DFT results

[r2SCAN] BaCa2Ag3O6 (space group #12): volume = 14.6 Å³/atom
[MACE-MPA-0 (machine-learned potential)] MgCu4P2 (space group #136): volume = 13.8 Å³/atom
[PBEsol] In2CN2O2 (space group #194): volume = 12.5 Å³/atom
[r2SCAN] LaPt4Al2 (space group #139): volume = 17.5 Å³/atom